According to QSGW, CaAu2O4 (I41/a) has a minimum direct band gap (QSGW) of 4.32 eV.